First-principles data

Crystal; Space group; Method; Result
Bi3OBr7; P3m1; r2SCAN+rVV10; "electron DOS effective mass 1.5 m0; effective density of states for electrons at T = 300 K 4.8e+19 cm⁻³; CB1–CB2 separation 0.92 eV; effective mass (holes) 1.2 m0; hole DOS effective mass 2.0 m0; effective density of states in the valence band at 300 K 7e+19 cm⁻³"
Rb4IBr3; Cmmm, #65; r2SCAN+rVV10; "electron DOS effective mass 0.37 m0; effective density of states for electrons at T = 300 K 5.7e+18 cm⁻³; CB1–CB2 separation 0.92 eV; effective mass (holes) 3.1 m0; hole DOS effective mass 4.7 m0; effective density of states in the valence band at 300 K 2.5e+20 cm⁻³"
C17H12ClNO2; P-1, #2; r2SCAN+rVV10; "electron DOS effective mass 5.6 m0; effective density of states for electrons at T = 300 K 3.3e+20 cm⁻³; CB1–CB2 separation 0.17 eV; effective mass (holes) 3.7 m0; hole DOS effective mass 3.1 m0; effective density of states in the valence band at 300 K 1.4e+20 cm⁻³"
KCu(SO4)2; P-1; r2SCAN meta-GGA; "electron DOS effective mass 15 m0; effective density of states for electrons at T = 300 K 1.5e+21 cm⁻³; effective mass (holes) 6.8 m0; hole DOS effective mass 10 m0; effective density of states in the valence band at 300 K 8.3e+20 cm⁻³; splitting of the top two valence bands 0.07 eV"